Calculated properties

Q: What does optB88-vdW//r2SCAN+rVV10 give for the reaction RuO4 → RuO3* + O* at a full inhibitor layer of hexanethiol (bound by HexSH → C6H13S* + ½ H2; 5.7 per nm²), less one molecule per cell, on clean Ru(0001) surface (1.57 nm² cell) (remark: not checked against measurements)?
A: The reaction energy to the adsorbed products, relative to the separated reactants is -3.96 eV.

Q: What does r2SCAN+rVV10//rev-vdW-DF2 give for the reaction Rh(cod)* + O* → Rh* + cyclo[CH(O)CH2CH2CHCHCH2CH2CH]* on Rh(211) (cod: 1,5-cyclooctadiene) (remark: this method puts whole depositions too far uphill; the slab's lower magnetic state isn't used)?
A: The ΔE_rxn (species adsorbed separately) is 0.92 eV.

Q: What does optB88-vdW//r2SCAN+rVV10 give for the reaction [C5HF6O2]* + HfCl4 → Cl* + [C5HF6O2]HfCl3 at a full inhibitor layer of hexafluoroacetylacetone (enol) (bound by Hhfac + NH2* → C5HO2F6* + NH3; 1.7 per nm²), less one molecule per cell, on NH₂/NH-terminated amorphous Si₃N₄ (4.3 NH₂/nm², 4.3 NH/nm²) (1.16 nm² cell) (remark: not checked against measurements; its edge-sharing tetrahedra may be unusually reactive; one patch of a glass that a learned potential made; other bonds change too; the slab has a lower form)?
A: The reaction energy to the adsorbed products, relative to the separated reactants is -1.18 eV and the reaction energy including product desorption, relative to the separated reactants is 0.12 eV.

Task: estimate the optB88-vdW//r2SCAN+rVV10 result for the reaction CH3SO3* → CH3* + SO2* + O* at a full inhibitor layer of methanesulfonic acid (bound by MeSO3H → CH3SO3* + ½ H2; 6.1 per nm²) on bare W(110) (1.48 nm² cell) (remark: r2SCAN+rVV10 missed its lab check on layers' densities and losses; other bonds change too; the products may lie far above their lowest places).
Answer: ΔE_rxn to the adsorbed products 0.97 eV